{"compound": "VHfS₃Te", "space_group": "P3m1", "method": "r2SCAN+rVV10", "V/N [Å^3/atom]": 22.6}
{"compound": "Co₄Nb₃Ge₄", "space_group": "Immm", "method": "PET-OMat-S (machine-learned potential)", "softest optical mode frequency at q = 0 (negative if unstable) [1/cm]": 50.24}
{"compound": "Na₂BeGeO₄", "space_group": "I4̄", "method": "DFT (r2SCAN)", "Debye temperature Θ_D from the average sound velocity [K]": 534.4}
{"compound": "SnLi₈GeO₈", "space_group": "Amm2", "system": "+1.5% shear strain between [010] and [001]", "method": "mBJ", "m_e* [m₀]": 0.78}
{"compound": "CuPtAl12", "space_group": "R-3", "method": "MACE-MPA-0 (machine-learned potential)", "heat of formation [eV per atom]": -0.13}
{"compound": "Al5PAs3Sb", "space_group": "C222", "system": "C2 order with 40% unlike pairs", "method": "PBEsol+D3(BJ)", "remark": "doubtful: a label or description may not fit the structure that was computed", "total energy with respect to the Imm2 configuration with 20% unlike-atom pairs [meV/atom]": 1.451}
{"compound": "BiSnSe₃", "space_group": "R3̄", "system": "+1.6% biaxial strain in the (0001) plane, other dimensions held", "method": "r2SCANh", "calculated bandgap energy [eV]": 0.74}
{"compound": "strontium zinc oxide (SrZnO₂)", "space_group": "R3̄m", "method": "DFT (PBEsol)", "heat of formation [eV per atom]": -2.05}